Computed values

Q: What does r²SCAN give for Sc$_{2}$Au$_{3}$Al intermetallic (P$\bar{3}$m1)?
A: The enthalpy of formation is -0.77 eV per atom.

Task: estimate the r²SCAN result for La$_{3}$Pt$_{5}$Si (lanthanum platinum silicide) (Imma).
Answer: enthalpy of formation -1.20 eV per atom

Task: estimate the r²SCAN result for Y5Al2Sb (I4/mcm).
Answer: enthalpy of formation -0.61 eV per atom

Q: What does r²SCAN+rVV10 give for C$_{10}$H$_{10}$F$_{6}$N$_{2}$O$_{4}$ (P2$_{1}$/c)?
A: The enthalpy of formation is -0.80 eV per atom.

Q: What does r²SCAN+U give for Ca$_{2}$TiWO$_{6}$ (calcium titanium tungsten oxide) (P2$_{1}$/c)?
A: The enthalpy of formation is -3.03 eV per atom.

Q: What does r²SCAN+rVV10 give for RbAg$_{4}$Cl$_{7}$ (rubidium silver chloride) (Immm)?
A: The enthalpy of formation is -0.94 eV per atom.

Task: estimate the r²SCAN result for Ti5Te (P-62m).
Answer: enthalpy of formation -0.14 eV per atom

Q: What does r²SCAN give for Sc$_{2}$VRu$_{5}$B$_{2}$ (scandium vanadium ruthenium boride) (P4/mbm)?
A: The enthalpy of formation is -0.62 eV per atom.

Task: estimate the r²SCAN result for Y$_{3}$Cu$_{5}$Al$_{6}$ intermetallic (Pmmn).
Answer: enthalpy of formation -0.45 eV per atom

Task: estimate the r²SCAN result for LuSc$_{2}$Pd$_{4}$Si$_{4}$ (lutetium scandium palladium silicide) (Immm).
Answer: enthalpy of formation -0.98 eV per atom

Task: estimate the r²SCAN+rVV10 result for C8H24N6NiO4 (P-1).
Answer: enthalpy of formation -0.26 eV per atom

Task: estimate the r²SCAN+rVV10 result for C8H8Cl2O4S (P-1).
Answer: enthalpy of formation -0.36 eV per atom

Task: estimate the r²SCAN result for GdCr$_{2}$Si$_{2}$ (gadolinium chromium silicide) (I4/mmm).
Answer: enthalpy of formation -0.54 eV per atom

Task: estimate the r²SCAN result for Pd$_{5}$Se (palladium selenide) (C2/m).
Answer: enthalpy of formation -0.10 eV per atom

Task: estimate the r²SCAN result for Rb2Li4Gd4S9 (C2/m).
Answer: enthalpy of formation -2.00 eV per atom

Task: estimate the r²SCAN result for Mg2ZrPd2 (Cmmm).
Answer: enthalpy of formation -0.50 eV per atom